Computed values

DFT-PBEsol predicts that a phosphorus substitutional on tellurium in ScTeSe in #63 (dopant: P, 8.33%) has an electronic DOS in a window of about ±0.4 eV centered on the Fermi energy of 0.282 states/eV per atom.
DFT (r2SCAN) gives a zirconium substitutional on hafnium (6-fold site) in Hf10VSnSb4 in #5 (1-in-20 replacement) a lattice parameter a of 12.36 Å, a b-axis length of 11.02 Å, a unit cell dimension c of 5.604 Å, an average bond length at the dopant site (6 nearest neighbors) of 2.876 Å and a relative change in volume per atom of 0.185 %.
DFT-PBEsol predicts that a (110)-oriented Nb5Ru surface in #123 (6.8 Å thick film) has an electronic DOS in a window of about ±0.2 eV centered on the Fermi energy of 1.220 states/eV per atom.
HSE12s predicts that the (100) surface of Sc3SeS2 in Immm (3.7 Å film) (remark: doubtful: it includes the strain energy of another functional's geometry) has a surface energy γ of 0.9 J/m².
DFT (r2SCAN) predicts that neutral antisite thallium on the palladium sublattice in Tl2PdBr4 in #123 (28-atom cell, chemical potentials of the pure elements) has a defect formation energy of -0.2 eV.
DFT (r2SCAN) gives a (11-20)-oriented Rh2Co3Ni surface in #156 (5.1 Å thick film) an electronic DOS in a window of about ±0.2 eV centered on the Fermi energy of 0.938 states/eV per atom, a spin polarisation near the Fermi level of -60.73 % and a maximum local spin moment of 2.158 Bohr magnetons.
HSE06+D3(BJ) predicts that a bromine substitutional on sulfur (site 3 of 3) in ordered WS1.5Se0.5 in #44 (1-in-12 replacement) has a calculated maximum gap around the Fermi energy of 0.795 eV and a calculated energy of the lowest unoccupied state relative to the highest occupied state of 0.000 eV.
DFT (r2SCAN) gives Re substituting for Mn in MnFeSi2 in Fm-3m (1 in 8) a substitutional energy of 0.7 eV.